Calculated properties

DFT-r2SCAN predicts that an In atom (bonded to 6 O; 3.47 Å from the defect) at interstitial H (charge -1; as a hydroxyl; nearest metals Ga at 2.3 Å, Ga at 2.4 Å, In at 2.5 Å, Ga at 2.6 Å and In at 2.9 Å) in amorphous In-Ga-Zn oxide (In:Ga:Zn = 1:2:1) (remark: not checked against measurements; a learned potential made the glass; metals trap two of the electrons, and in HSE06 such forms are almost never as stable as charge +1; includes a lasting rearrangement of the glass; without the cell's charged background, about 0.2 eV higher per unit of positive charge; with the core hole its sign may differ) has an initial-state In 1s core-level binding energy shift relative to the In average in the defect-free film of 0.13 eV and an In 1s BE shift (initial state only, same atom, defective minus pristine) of -0.04 eV.